Simulation summary

formula	symmetry	method	remark	result
monoclinic MgRu	C2, No. 5	r2SCAN meta-GGA	-	site magnetic moment (max.) 0.87 Bohr magnetons; volume magnetization μ0M 0.00 T; magnitude of the spin polarisation P at the Fermi energy 0.00 %; magnetic energy difference ΔE = E_other − EFM (lowest-energy other order) -13 meV per magnetic atom
Ca2TiF6	P-3m1	r²SCAN+U	the magnetic order is undecided	site magnetic moment (max.) 1.46 Bohr magnetons; volume magnetization μ0M 0.00 T; magnetic energy difference ΔE = E_other − EFM (lowest-energy other order) -3 meV per magnetic atom
orthorhombic MnSi2	Cmcm, No. 63	r2SCAN meta-GGA	-	site magnetic moment (max.) 1.66 Bohr magnetons; volume magnetization μ0M 0.00 T; magnitude of the spin polarisation P at the Fermi energy 0.00 %; magnetic energy difference ΔE = E_other − EFM (lowest-energy other order) -34.9 meV per magnetic atom
monoclinic CoFe3V2O10	P2_1/c, No. 14	r²SCAN+U	-	site magnetic moment (max.) 3.80 Bohr magnetons; volume magnetization μ0M 0.00 T; magnetic energy difference ΔE = E_other − EFM (lowest-energy other order) -78 meV per magnetic atom
tetragonal MnGaSi	P4/mmm, No. 123	r2SCAN meta-GGA	the magnetic order is undecided	site magnetic moment (max.) 3.53 Bohr magnetons; volume magnetization μ0M 0.24 T; magnitude of the spin polarisation P at the Fermi energy 9 %; magnetic energy difference ΔE = E_other − EFM (lowest-energy other order) 0.0 meV per magnetic atom
In2CrO5	Pnma	r²SCAN+U	-	site magnetic moment (max.) 1.71 Bohr magnetons; volume magnetization μ0M 0.25 T; magnetic energy difference ΔE = E_other − EFM (lowest-energy other order) 1 meV per magnetic atom
Sr3Nb2CS4	C2/c	r²SCAN+rVV10	the magnetic order is undecided	site magnetic moment (max.) 0.05 Bohr magnetons; volume magnetization μ0M 0.00 T; magnitude of the spin polarisation P at the Fermi energy 1 %
tetragonal Ba2ZrMoO6	I4/mmm, No. 139	r²SCAN+U	-	site magnetic moment (max.) 1.07 Bohr magnetons; volume magnetization μ0M 0.00 T; magnetic energy difference ΔE = E_other − EFM (lowest-energy other order) -49 meV per magnetic atom
rhombohedral TiMn4Al3	R-3m, No. 166	r2SCAN meta-GGA	-	site magnetic moment (max.) 3.37 Bohr magnetons; volume magnetization μ0M 1.14 T; magnitude of the spin polarisation P at the Fermi energy 10 %
triclinic GeV2S7	P-1, No. 2	r²SCAN+rVV10	the magnetic order is undecided	site magnetic moment (max.) 1.25 Bohr magnetons; volume magnetization μ0M 0.13 T; magnitude of the spin polarisation P at the Fermi energy 100 %; magnetic energy difference ΔE = E_other − EFM (lowest-energy other order) 0.0 meV per magnetic atom
tetragonal Ca8Co3MnGa4As4O12	P-42m, No. 111	r2SCAN meta-GGA	the magnetic order is undecided	site magnetic moment (max.) 3.15 Bohr magnetons; volume magnetization μ0M 0.05 T; magnitude of the spin polarisation P at the Fermi energy 27 %
rhombohedral Na3FeMo2O9	R3m, No. 160	r²SCAN+U	-	site magnetic moment (max.) 3.82 Bohr magnetons; volume magnetization μ0M 0.00 T; magnetic energy difference ΔE = E_other − EFM (lowest-energy other order) -214 meV per magnetic atom